Computed values

## tetragonal KCr2F6 in No. 119
r2SCAN+U+rVV10 results
formation energy: -2.95 eV/atom

## RbMn2AsPo in I4mm
DFT (PBEsol) results
formation energy: -0.21 eV/atom

## monoclinic Mg3As2Cl12 in No. 8
r2SCAN+rVV10 results
formation energy: -1.57 eV/atom

## double perovskite Ca2FeOsO6 in P21/c
r2SCAN meta-GGA results
formation energy: -2.20 eV/atom

## Cu2HfSe3 in C2/m
r2SCANh results
formation energy: -0.92 eV/atom

## trigonal Cu3InI6 in No. 162
r2SCAN+rVV10 results
formation energy: -0.32 eV/atom

## trigonal KLiSb2O6 in No. 162
HSE06 hybrid DFT results
formation energy: -1.68 eV/atom

## rhombohedral Na2FeNbO6 in No. 146
DFT (PBE) results
formation energy: -1.89 eV/atom